Formula; Symmetry; System; Functional; Remark; Result; experiment
BN; F-43m; interstitial Co; DD-RSH-CAM; "a lower state may be missing; less sure for a partly filled d or f shell; a charge may not be stable; this method missed its lab check"; "(3+/2+) level relative to the valence band maximum 0.02 eV; (3+/2+) level's depth below the conduction band minimum 6.52 eV"; -
4H-SiC; -; Zn(C), 2b site, CN = 4 (Si), d_avg = 1.88 Å; r2SCAN with HSE06 band edges; "an unsure finite-size correction; the host's gap may be too narrow"; "(3+/2+) level relative to the valence band maximum 0.63 eV; (3+/2+) level's depth below the conduction band minimum 2.51 eV"; -
Ir on W's site in amorphous W2N; -; mean over sites; RPBE on r2SCAN geometries; "not checked against measurements; a learned potential made the glass"; energy of substitution with Ir and W chemical potentials taken from the bulk elements -0.53 eV; -
gaseous CF3SF5⁻; -; doublet, anion of: trifluoromethylsulfur pentafluoride; ωB97X-D3(BJ); -; zero-point energy 0.723 eV; -
Ru; P6_3/mmc; (20-21) surface plane, non-reconstructed, misoriented from (10-11), terraces capped by a narrowly spaced plane pair, second most energetically favorable edge termination at the PBEsol level, its lowest-coordination site being Ru with 6 nearest neighbors; RPBE on rescaled PBEsol geometries; not checked against measurements; electron work function 4.3 eV; Ru (hcp, P63/mmc): work function 4.52 eV (photoelectric)
amorphous Si2N2O (1.7 NH2/nm², 3.4 OH/nm², 3.4 NH/nm²); -; MoOCl4 adsorbed, A = 1.18 nm² per cell; r2SCAN+rVV10; "one patch of a glass that a learned potential made; the slab has a lower form"; "nearest-neighbor distance from the molecule's Mo to surface O 2.41 Å; nearest-neighbor distance from the molecule's Cl to surface H 2.47 Å; net Bader charge of the adsorbed molecule -0.10 e"; -
reactant complex of the gas-phase reaction Ru(C2H5)Cp(CO) + SiF(OH)(OSiH3)2 → RuH(OSiF(OSiH3)2)(C2H5)Cp(CO); -; "singlet; second reactant: a molecular model of a silanol beside a fluoride; surface modeled: silica"; ωB97X-D3(BJ); -; "entropy change from the isolated reactants at 298 K and 1 bar -205.5 J/(mol K); net Hirshfeld charge on the first reactant moiety 0.14 e"; -
transition state of the gas-phase ligand exchange Pt(MeCp)(CH3)3 + SiH2Cl2 → PtH(MeCp)(CH3)2 + SiHCl2CH3; -; via the spin-singlet route; ωB97X-D3(BJ); -; "imag. freq. (abs. value) 58 cm^-1; internuclear distance R(Pt–Si) of the additional bond between the two reactant fragments 2.42 Å; Mayer bond order of the additional Pt–Si bond between the two reactants 0.53; net Hirshfeld charge on the first reactant moiety 0.00 e"; -
amorphous HfO2 with 6.7×10¹⁴ OH/cm²; -; "reaction O-H* + Hf(NEtMe)4 → O-Hf(NEtMe)3* + HNEtMe (Hf(NEtMe)4 = tetrakis(ethylmethylamido)hafnium) at a full inhibitor layer of bis(dimethylamino)dimethylsilane (bound by SiMe2(NMe2)2 + H* → SiC4H12N* + C2H7N; 1.7 per nm²), less one molecule per cell,, 1.19 nm² supercell, gas pressure 10 Pa"; transition-state theory on HSE06-D3(BJ)//r2SCAN+rVV10; "not checked against measurements; one patch of a glass that a learned potential made; other bonds change too; with estimated vibrations"; "log10 kr (reverse reaction, kr in s⁻¹) at 250 °C 13.0; decadic logarithm of the reaction probability per incident molecule at 250 °C 0.0"; -
gas-phase reaction Zn(SiH3)2 → Zn(SiH3) + SiH3; -; -; ωB97M(2)//PBE0-D3(BJ); -; BDE_298 280.5 kJ/mol; -
amorphous In-Ga-Zn oxide (In:Ga:Zn = 1:1:2); -; "Zn atom (bonded to 3 O; 3.46 Å from the defect) at an O vacancy holding one H (charge +1; as H on metal; the missing O was bonded to 1 In, 1 Ga and 2 Zn; nearest metals In at 2.0 Å, Zn at 2.3 Å, Zn at 2.4 Å, Ga at 2.7 Å and Zn at 3.5 Å)"; r2SCAN; "not checked against measurements; a learned potential made the glass; includes a lasting rearrangement of the glass; without the cell's charged background, about 0.2 eV higher per unit of positive charge; with the core hole its sign may differ"; "initial-state contribution to the Zn 1s binding energy shift from the average over Zn atoms in the defect-free film 0.55 eV; Zn 1s binding energy shift without final-state effects, relative to the same atom in the absence of the defect -0.31 eV"; -
amorphous oxide of In and Ga in the atomic ratio 1:2; -; "O atom (bonded to 1 In and 2 Ga; 2.59 Å from the defect) at an O vacancy holding two H (charge 0; as two H on metals; the missing O was bonded to 4 Ga; nearest metals Ga at 1.6 Å, Ga at 2.1 Å, Ga at 2.3 Å, Ga at 2.3 Å and Ga at 3.2 Å)"; HSE06 on r2SCAN geometries; "such values missed their lab check; a learned potential made the glass"; ¹⁷O NMR quadrupolar coupling parameter C_Q 4.92 MHz; -
amorphous SiO2 sandwiched between TaN(001) electrodes with 4.0 additional O atoms/nm²; -; mean line of the regular Ta atoms inside the electrode in a stack; LAK ΔSCF on r2SCAN geometries; one small model of the interface; Fermi-referenced Ta 4f binding energy of the solid minus the vacuum-referenced value for TaF5 gas -11.73 eV; -
amorphous oxide of In and Zn in the atomic ratio 1:3; -; "O atom (bonded to 3 In and 1 Zn; 3.41 Å from the defect) at an O vacancy holding one H (charge -1; as H on metal; the missing O was bonded to 2 In and 2 Zn; nearest metals Zn at 1.8 Å, In at 2.0 Å, In at 2.3 Å, Zn at 2.4 Å and Zn at 3.3 Å)"; HSE06 on r2SCAN geometries; "such values missed their lab check; a learned potential made the glass; it may ionize in a larger cell; metals trap two of the electrons, and in HSE06 such forms are almost never as stable as charge +1; the sign means little, as η is near 1"; ¹⁷O NMR quadrupolar coupling parameter C_Q 1.61 MHz; -
AlSb; F-43m; Si(Al), charge state +1, free-carrier scattering neglected, defect concentration 1 × 10²⁰ cm⁻³; r2SCAN + T-matrix and Boltzmann transport; "this method missed its lab check on dopants that give free carriers; the defect's scattering is probably a little low"; "phonon thermal conductivity at 300 K with mean free paths limited to 20 nm by boundary scattering 5.50 W m-1 K-1; phonon thermal conductivity at 300 K with mean free paths limited to 100 nm by boundary scattering 14.4 W m-1 K-1; phonon thermal conductivity at 300 K with mean free paths limited to 1000 nm by boundary scattering 31.8 W m-1 K-1"; -
amorphous In-Zn oxide (In:Zn = 1:1); -; "O atom (bonded to 4 In; 2.89 Å from the defect) at an O vacancy holding two H (charge +2; as one H on metal and a hydroxyl; the missing O was bonded to 4 In; nearest metals In at 2.0 Å, In at 2.1 Å, In at 2.4 Å, In at 2.6 Å and In at 3.5 Å)"; r2SCAN; "such values missed their lab check; a learned potential made the glass; the sign means little, as η is near 1"; "¹⁷O NMR quadrupolar coupling parameter C_Q 1.20 MHz; quadrupolar asymmetry parameter ηQ 0.93"; -